DFT results

LiAlS2 in R-3m
functional: PBEsol
formation energy: -1.09 eV/atom

CdAu₂Ga in #194
functional: HSE06
remark: doubtful: it includes the strain energy of another functional's geometry
formation energy: -0.22 eV/atom

KTaO₂ in #194
functional: RPA@r2SCAN
remark: doubtful: it includes the strain energy of another functional's geometry
formation energy: -2.27 eV/atom

LiCa₂AgCl₆ in #146
functional: AM05
remark: doubtful: it includes the strain energy of another functional's geometry
formation energy: -1.81 eV/atom

Nb₂AlSn₃ in #43
functional: r2SCAN
formation energy: -0.06 eV/atom

CdZn₄Se₄Te in #160
functional: PET-OMat-S (machine-learned potential)
formation energy: -0.61 eV/atom

Zn₂Ge in #225
functional: r2SCAN
formation energy: 0.08 eV/atom

Pb₂MgZnSe₄ in #6
functional: PET-MAD-S 1.6 (machine-learned potential)
formation energy: -0.82 eV/atom

CrSiTe₃ in #148
functional: r2SCAN+rVV10
formation energy: -0.32 eV/atom

SnC2N2Se2 in P-1
functional: HSE06
remark: doubtful: it includes the strain energy of another functional's geometry
formation energy: 0.28 eV/atom

Al₂BiO₅ in #15
functional: MACE-MPA-0 (machine-learned potential)
formation energy: -2.29 eV/atom

Sc₃Ag₃MnSe₈ in #166
functional: r2SCAN
formation energy: -1.11 eV/atom

Si2SnGe in C2/m
functional: PBEsol
remark: doubtful: a label or description may not fit the structure that was computed
formation energy: 0.62 eV/atom

W2MoPt in R-3m
functional: PBEsol
formation energy: 0.18 eV/atom

Fe₂Co₂Pd₃ in #160
functional: r2SCAN
formation energy: -0.02 eV/atom

Co4NiPd3 in R-3m
functional: r2SCAN
formation energy: 0.09 eV/atom

SrPdCuGe₂ in #119
functional: OFR2
remark: doubtful: it includes the strain energy of another functional's geometry
formation energy: -0.54 eV/atom

Cu₂GeAs₂ in #122
functional: PET-OMat-S (machine-learned potential)
formation energy: 0.14 eV/atom

Sr₂AgPd₃Al₄ in #115
functional: LDA
remark: doubtful: it includes the strain energy of another functional's geometry
formation energy: -0.63 eV/atom

Ta2W3N5 in Amm2
functional: PBEsol
formation energy: -0.72 eV/atom

Hf₂Co₃Si₄ in #164
functional: AM05
formation energy: -0.47 eV/atom

In₄Al₃Sb₂As₅ in #160
functional: HSE06
remark: doubtful: it includes the strain energy of another functional's geometry
formation energy: -0.37 eV/atom

Ba₃ZnAlSn₂ in #44
functional: PET-MAD-S 1.6 (machine-learned potential)
formation energy: -0.64 eV/atom

C₆H₄Se₄ in #14
functional: r2SCAN+D3(BJ)
formation energy: 0.30 eV/atom

Mg₆S₅Se in #12
functional: PBEsol
formation energy: -1.45 eV/atom

Sc₃PdNi₂ in #123
functional: PBEsol
formation energy: -0.63 eV/atom

InNbPt2 in P4/mmm
functional: r2SCAN
formation energy: -0.58 eV/atom

Co₃FePdNi₃ in #99
functional: SevenNet-l3i5 (machine-learned potential)
formation energy: 0.05 eV/atom

Mg₃ZnAl₂P₂N₈ in #1
functional: HSE06
formation energy: -1.01 eV/atom

Ca₂GeSe₄ in #65
functional: r2SCAN
formation energy: -1.28 eV/atom

SrMnNiAs2 in I-4m2
functional: MACE-MPA-0 (machine-learned potential)
remark: doubtful: it relaxed to a cell whose proportions differ from the given one's by over 8%
formation energy: -0.63 eV/atom

LuBiK₂F₈ in #123
functional: SevenNet-0 (machine-learned potential)
formation energy: -3.13 eV/atom